formula, space group, system, functional, remark, result
Ni2Si, "Pnma, #62", "Ni-site Mn, lowest-energy inequivalent site", RPBE on r2SCAN geometries, not checked against measurements, solution energy of Mn relative to bulk Mn and bulk Ni 0.58 eV
HfN, "Fm-3m, #225", N-site Fe, RPBE on r2SCAN geometries, not checked against measurements, "defect formation energy of dissolved Fe, chemical potentials set by bulk Fe and N2 5.32 eV"
TiSi2, "Cmcm, #63", "Ar in an interstitial position, ground-state site, Ar next to 2 Ti and 7 Si, Si displaced from lattice positions, reference Ar(g)", r2SCAN, "not checked against measurements; the lowest interstitial has a host atom off its site, which may take a high barrier to reach; the small cell strains the interstitial, raising its energy", solution energy without ZPE correction 10.79 eV; ZPE-corrected solution energy 10.84 eV
Mo2C, "Pbcn, #60", "F bound to the C vacancy, F coordinated by 4 Mo and 2 C, vacancy formation energy included, F referenced to F2 gas and removed C to elemental C", r2SCAN, not checked against measurements, solution energy without ZPE correction 0.60 eV; ZPE-corrected solution energy 0.65 eV
ZrC, Fm-3m, "Cd on Zr's site, rich limits set by the pure elements or spontaneous vacancies, ignoring other compounds", RPBE on r2SCAN geometries, not checked against measurements, "Cd impurity formation energy in the Zr-rich limit, referenced to bulk Cd 5.81 eV; Cd impurity formation energy in the C-rich limit, referenced to bulk Cd 4.94 eV"
a-ZrSiO4, -, "one Kr atom, most stable location in one simulation box, center-to-nearest-atom distance in undisturbed glass: 1.82 Å, shortest contact: Kr···O 2.80 Å", rev-vdW-DF2 on r2SCAN+rVV10 geometries, not checked against measurements; a learned potential made the glass; bonds of the glass change, "incorporation energy E_inc (free-gas reference, negative means bound) 0.60 eV"
OsAl, "Pm-3m, #221", "P bound to the Al vacancy, P coordinated by 8 Os and 6 Al, vacancy formation energy included, P from PH3 releasing H2, removed Al referenced to elemental Al", RPBE on rescaled r2SCAN geometries, not checked against measurements, solution energy without ZPE correction 0.53 eV; heat of solution with the ZPE correction calculated in r2SCAN 0.34 eV
VN, "P-6m2, #187", vanadium-site Re, r2SCAN, not checked against measurements, solution energy of Re relative to bulk Re and bulk V 2.19 eV
MoN, "Pnma, #62", "P in an interstitial position, lowest-energy site, P referenced to PH3 with H2 as by-product", r2SCAN+rVV10 on rescaled r2SCAN geometries, "not checked against measurements; the defect's cell may have distorted, which slightly raises its energy; the small cell strains the interstitial, raising its energy", solution energy without ZPE correction 4.50 eV; heat of solution with the ZPE correction calculated in r2SCAN 4.35 eV
IrSi, "Pnma, #62", "P in an interstitial position, lowest-energy site, P referenced to PH3 with H2 as by-product", PBEsol on rescaled r2SCAN geometries, "not checked against measurements; the lowest interstitial has a host atom off its site, which may take a high barrier to reach; in the undisturbed crystal it would dissolve less, bind to vacancies more strongly and perhaps move faster", solution energy without ZPE correction 2.02 eV; heat of solution with the ZPE correction calculated in r2SCAN 1.85 eV
a-MgSiO3, -, "one Kr atom, most stable location in one simulation box, center-to-nearest-atom distance in undisturbed glass: 2.69 Å, shortest contact: Kr···O 2.85 Å", r2SCAN on r2SCAN+rVV10 geometries, not checked against measurements; a learned potential made the glass; bonds of the glass change; counted from a lower form of the glass, "incorporation energy E_inc (free-gas reference, negative means bound) 0.34 eV"
NbB2, "P6/mmm, #191", Nb-site W, optB86b-vdW on r2SCAN geometries, not checked against measurements, solution energy of W relative to bulk W and bulk Nb 1.95 eV
an extra Rh atom in amorphous Al2SiO5, -, "charge +2, Fermi level at mid-gap, mean over cells' lowest sites", r2SCAN, not checked against measurements; a learned potential made the glass, insertion energy relative to bulk Rh 3.89 eV; E_sol (ref. free Rh atom) -1.52 eV
Pb dissolved interstitially in amorphous silicon nitride SiN:H with 20% H, -, "+3 charge state, Fermi level at the middle of the gap, averaged over supercells using the most stable site in each", r2SCAN, not checked against measurements; the glass is a bond-switching model; charge or spin leaves the guest in some cells; the guest binds to a flaw of the glass in some cells, insertion energy relative to bulk Pb 4.97 eV; E_sol (ref. free Pb atom) 2.16 eV
Os, P63/mmc, Bi on Os's site, RPBE on r2SCAN geometries, not checked against measurements, heat of solution of Bi from bulk bismuth 4.29 eV
RhAl, Pm-3m, Sb on Al's site, r2SCAN, not checked against measurements, solution energy of Sb relative to bulk Sb and bulk Al 3.43 eV